Task: estimate the DFT (PBEsol) result for a freestanding sheet of MgH2O2.
Answer: length of lattice vector a 3.149 Å and thickness d from the bottommost to the topmost atom 3.994 Å

Q: What does DFT (r2SCAN) give for LaHO2 (space group P2_1/m) (-4.5% biaxial strain in the (001) plane)?
A: The length of lattice vector a is 4.243 Å, the unit-cell edge length b is 3.758 Å, the cell parameter along the c axis is 6.604 Å, the mass density is 5.634 g cm⁻³, the average distance from each atom to its closest neighbor is 1.657 Å and the d_min(H–first shell) is 0.966 Å.
When unstrained LaHO2 (monoclinic, P21/m) is measured, the density is 5360 kg/m³.

Q: What does PBE+D3(BJ) give for WTaSSe3 (space group P3m1) (-4.5% uniaxial strain along [11-20])?
A: The length of lattice vector a is 3.309 Å, the cell parameter along the c axis is 12.63 Å, the mass density is 9.051 g cm⁻³, the average distance from each atom to its closest neighbor is 2.504 Å, the d_min(Ta–first shell) is 2.558 Å and the maximum first-shell Ta–neighbour separation r_max is 2.588 Å.

Task: estimate the DFT (PBE) result for HfLi8O6 (space group R-3) (-1% biaxial strain in the (0001) plane).
Answer: length of lattice vector a 5.437 Å, cell parameter along the c axis 15.58 Å, mass density 4.122 g cm⁻³, average distance from each atom to its closest neighbor 1.929 Å, d_min(O–first shell) 1.879 Å and maximum first-shell O–neighbour separation r_max 2.136 Å

Q: What does DFT (PBEsol) give for SnTeO4 (space group Cmmm) (at 15 GPa)?
A: The length of lattice vector a is 6.745 Å, the unit-cell edge length b is 6.760 Å, the cell parameter along the c axis is 3.259 Å, the mass density is 6.934 g cm⁻³, the average distance from each atom to its closest neighbor is 2.042 Å and the d_min(Te–first shell) is 2.108 Å.

Task: estimate the DFT (PBE) result for Pb4SSeTe2 (space group Pmm2) (-0.8% biaxial strain in the (001) plane).
Answer: length of lattice vector a 4.426 Å, unit-cell edge length b 6.346 Å, cell parameter along the c axis 9.037 Å, mass density 7.819 g cm⁻³, average distance from each atom to its closest neighbor 3.074 Å and d_min(S–first shell) 2.948 Å

Task: estimate the DFT (PBEsol) result for Ti3HfO8 (space group C222) (+2.25% uniaxial strain along [100]).
Answer: length of lattice vector a 5.519 Å, unit-cell edge length b 9.755 Å, cell parameter along the c axis 5.349 Å, mass density 5.191 g cm⁻³, average distance from each atom to its closest neighbor 1.946 Å and d_min(Ti–first shell) 1.920 Å

Q: What does DFT (PBEsol) give for PtZrSi2 (space group Pmn2_1)?
A: The length of lattice vector a is 4.065 Å, the unit-cell edge length b is 5.748 Å, the cell parameter along the c axis is 5.292 Å, the mass density is 9.197 g cm⁻³, the average distance from each atom to its closest neighbor is 2.572 Å and the d_min(Si–first shell) is 2.504 Å.

Task: estimate the DFT (r2SCAN) result for IrRu2MoO8 (space group Imm2) (at 10 GPa).
Answer: length of lattice vector a 6.379 Å, unit-cell edge length b 6.499 Å, cell parameter along the c axis 5.993 Å, mass density 8.264 g cm⁻³, average distance from each atom to its closest neighbor 1.926 Å and Mo-site bond length averaged over the 6 nearest neighbours 1.939 Å

Task: estimate the DFT (PBE) result for AlSc5N6 (space group C2/m) (+1% biaxial strain in the (001) plane).
Answer: length of lattice vector a 13.88 Å, unit-cell edge length b 3.180 Å, cell parameter along the c axis 6.263 Å, mass density 4.148 g cm⁻³, average distance from each atom to its closest neighbor 2.207 Å and d_min(Al–first shell) 2.176 Å

Q: What does DFT (r2SCAN) give for Al5Zn2 (space group C2/m)?
A: The length of lattice vector a is 9.316 Å, the unit-cell edge length b is 2.843 Å, the cell parameter along the c axis is 8.292 Å, the mass density is 4.037 g cm⁻³, the average distance from each atom to its closest neighbor is 2.776 Å and the conventional unit cell angle β is 95.56 degrees.

Q: What does DFT (r2SCAN) give for calcite calcium carbonate (space group R-3c) (+1.6% biaxial strain in the (0001) plane)?
A: The length of lattice vector a is 5.102 Å, the cell parameter along the c axis is 16.59 Å, the mass density is 2.667 g cm⁻³, the average distance from each atom to its closest neighbor is 1.510 Å, the d_min(O–first shell) is 1.293 Å and the maximum first-shell O–neighbour separation r_max is 1.293 Å.
In the lab, unstrained CaCO3 (calcite, R-3c) shows a = 4.99, c = 17.04 Å and a density of 2.713 g/cm³ (X-ray diffraction).

Q: What does PBE+U give for Hg2MnTeO6 (space group P-1)?
A: The length of lattice vector a is 6.990 Å, the unit-cell edge length b is 7.184 Å and the cell parameter along the c axis is 7.707 Å.

Task: estimate the DFT (PBEsol) result for MoWN2 (space group P6_3/mmc).
Answer: length of lattice vector a 2.829 Å, cell parameter along the c axis 11.41 Å, mass density 12.92 g cm⁻³, average distance from each atom to its closest neighbor 2.157 Å, d_min(W–first shell) 2.194 Å and maximum first-shell W–neighbour separation r_max 2.194 Å

Q: What does PBE+U give for Gd5Ga3B (space group P63/mcm)?
A: The length of lattice vector a is 8.961 Å and the cell parameter along the c axis is 6.346 Å.

Task: estimate the DFT (PBE) result for Zr2TiY (space group P3m1) (-0.5% biaxial strain in the (0001) plane).
Answer: length of lattice vector a 3.241 Å, cell parameter along the c axis 31.10 Å, mass density 5.620 g cm⁻³, average distance from each atom to its closest neighbor 3.077 Å, d_min(Zr–first shell) 2.981 Å and maximum first-shell Zr–neighbour separation r_max 3.440 Å